Simulation summary

r2SCAN+SOC gives Te replacing Sb in Y<sub>4</sub>As<sub>3</sub>Sb (space group Cmmm) (1/4 substitution) (remark: doubtful: it includes the strain energy of another functional's geometry) an energy of substitution of -1.03 eV.
MACE-MPA-0 (machine-learned potential) predicts that Ag replacing Pt (site 2 of 3) in tetragonal Pt<sub>3</sub>Al (space group P4/mbm) (1/24 substitution) has an energy of substitution of 0.76 eV.
DFT-PBEsol predicts that Ge replacing Cu in 3R-CuAlO<sub>2</sub> (1/7 substitution) has an energy of substitution of 0.79 eV.
DFT (r2SCAN) predicts that As substituting for Te (5-fold site) in a sheet of InSbTe2 (1 in 16) (remark: doubtful: it includes the strain energy of another functional's geometry) has an energy of substitution of 0.48 eV.
DFT-PBEsol gives Ir replacing Ge in thortveitite-type Sc<sub>2</sub>Ge<sub>2</sub>O<sub>7</sub> (1/6 substitution) (remark: doubtful) an energy of substitution of 5.41 eV.
DFT (r2SCAN) gives Be substituting for O in tetragonal BaO2 (space group I4/mmm) (1 in 32) an energy of substitution of 2.92 eV.
hybrid DFT (HSE06) predicts that Ni replacing Ir in Mg<sub>5</sub>IrPd<sub>4</sub> (space group P4/mmm) (1/4 substitution) has an energy of substitution of 0.45 eV.
DFT (r2SCAN) gives In replacing Zn (next to 4 Ag and 8 Zn) in Ag<sub>4</sub>Zn<sub>5</sub> (space group I4/mmm) (1/15 substitution) an energy of substitution of 0.38 eV.
r2SCAN+SOC gives Ga replacing B in Nb<sub>3</sub>B<sub>2</sub> (space group P4/mbm) (1/12 substitution) an energy of substitution of 1.74 eV.
hybrid DFT (HSE06) gives Y replacing Zr in ZrB<sub>2</sub> (space group P-3m1) (1/18 substitution) (remark: doubtful: it includes the strain energy of another functional's geometry) an energy of substitution of 1.37 eV.
DFT (r2SCAN) predicts that Au replacing Pt in Pt<sub>2</sub>NiZn (space group I4/mmm) (1/16 substitution) has an energy of substitution of 0.44 eV.
r2SCAN-L predicts that Zr replacing Ti in TiCuAl<sub>5</sub> (space group R3m) (1/4 substitution) (remark: doubtful: it includes the strain energy of another functional's geometry) has an energy of substitution of 0.24 eV.
MS1 predicts that Ir replacing In in InP (1/16 substitution) has an energy of substitution of 2.25 eV.
DFT-PBEsol predicts that Hf replacing Ti in Ti<sub>2</sub>Si<sub>3</sub>C<sub>5</sub> (space group I-4m2) (1/10 substitution) (remark: doubtful: the cell isn't fully relaxed) has an energy of substitution of 0.15 eV.
optB88-vdW predicts that Ru replacing Si in Zr<sub>2</sub>Si (space group I4/mcm) (1/8 substitution) (remark: doubtful: it includes the strain energy of another functional's geometry) has an energy of substitution of 1.50 eV.
DFT (r2SCAN) gives Mg replacing Sr in BaSr<sub>2</sub>Ca<sub>3</sub> (space group P4/mmm) (1/8 substitution) an energy of substitution of 0.08 eV.
SevenNet-0 (machine-learned potential) predicts that Cl substituting for F in α-cristobalite BeF2 (space group P41212) (1 in 16) has an energy of substitution of 2.69 eV.
DFT-PBEsol predicts that Co replacing Si in D88 Zr<sub>5</sub>Si<sub>3</sub> (1/12 substitution) (remark: doubtful) has an energy of substitution of 2.49 eV.
PET-OMat-S (machine-learned potential) predicts that Na replacing Rb in RbSn<sub>2</sub>Br<sub>5</sub> (space group Fmmm) (1/4 substitution) has an energy of substitution of 0.92 eV.
MACE-MPA-0 (machine-learned potential) predicts that As replacing Ti in AlB2-type TiB<sub>2</sub> (space group P6/mmm) (1/8 substitution) has an energy of substitution of 7.22 eV.
optB88-vdW gives Br replacing Te (site 5 of 10) in Ta<sub>4</sub>WTe<sub>10</sub> (space group Cm) (1/30 substitution) (remark: doubtful: it includes the strain energy of another functional's geometry) an energy of substitution of -1.03 eV.
AM05 predicts that Se replacing As (site 3 of 6) in GaAl<sub>3</sub>B<sub>2</sub>As<sub>6</sub> (space group P3m1) (1/24 substitution) (remark: doubtful: it includes the strain energy of another functional's geometry) has an energy of substitution of -0.01 eV.
PET-OMAD-S (machine-learned potential) predicts that Sn substituting for Zn in MgZnO2 (space group P3m1) (1 in 9) has an energy of substitution of 1.72 eV.
OFR2 gives Sn replacing Ti (site 1 of 2) in HfTi<sub>2</sub>Cr<sub>2</sub>N<sub>5</sub> (space group R3m) (1/8 substitution) (remark: doubtful: it includes the strain energy of another functional's geometry) an energy of substitution of 7.21 eV.
hybrid DFT (HSE06) predicts that Se replacing S (site 3 of 3) in La<sub>3</sub>TiAlS<sub>7</sub> (space group P6<sub>3</sub>) (1/14 substitution) (remark: doubtful: the cells may be in different spin or electronic states, so their differences needn't come from the stated change) has an energy of substitution of 0.16 eV.
DFT (r2SCAN) predicts that Ga replacing Cu (site 1 of 2) in luzonite Cu<sub>3</sub>AsS<sub>4</sub> (1/12 substitution) has an energy of substitution of -0.09 eV.
DFT (r2SCAN) gives C replacing As in Ga<sub>3</sub>Al<sub>3</sub>As<sub>2</sub>Sb<sub>4</sub> (space group Pmm2) (1/8 substitution) (remark: doubtful) an energy of substitution of 2.52 eV.
MS0 predicts that Ge replacing C in beta-Mn-type Mo<sub>3</sub>Al<sub>2</sub>C (1/4 substitution) (remark: doubtful: it includes the strain energy of another functional's geometry) has an energy of substitution of 1.39 eV.
DFT (r2SCAN) predicts that As replacing Ge (site 4 of 8) in Sn<sub>3</sub>Ge<sub>8</sub>Si (space group P3m1) (1/24 substitution) (remark: doubtful) has an energy of substitution of 0.05 eV.
r2SCAN+rVV10 gives Ga replacing Al (site 1 of 2) in YNi<sub>2</sub>Al<sub>3</sub> (space group P6/mmm) (1/18 substitution) an energy of substitution of 0.10 eV.
PET-OMAD-S (machine-learned potential) predicts that Zr replacing Ti in TiV<sub>5</sub> (space group C2/m) (1/4 substitution) has an energy of substitution of 0.50 eV.
SevenNet-l3i5 (machine-learned potential) predicts that S replacing Se (next to 3 In and 1 Mg) in MgMnIn<sub>4</sub>Se<sub>8</sub> (space group R3m) (1/16 substitution) (remark: not the ground state) has an energy of substitution of -0.12 eV.